| Crystal | Symmetry | Functional | Spin-splitting energy ΔE (VB) [meV] | Valence-band spin-splitting strength α$_v$ [eV Å] | Spin-splitting energy ΔE (CB) [meV] | Spin-splitting coefficient α for conduction electrons [eV Å] |
|---|---|---|---|---|---|---|
| CaAl2Se4 | Cccm | r2SCAN+SOC | 0.00 | 0.00 | 0.00 | 0.00 |
| C$_8$H$_3$Cl$_2$FN$_2$ | P2$_1$/c | r2SCAN+SOC | 0.00 | 0.00 | 0.00 | 0.00 |